With DFT-r2SCAN, we obtain for the (010) surface of Zn2AsPO7 (space group Cm) (ending in Zn over O, from the bulk band edges) an ionization energy of 7.00 eV. Calculations on the (11-20) surface plane of CMnN2 (space group No. 166) (CMnN2-terminated, with CMnN2 beneath, from the bulk band edges) with DFT-r2SCAN yield an ionization energy of 4.54 eV.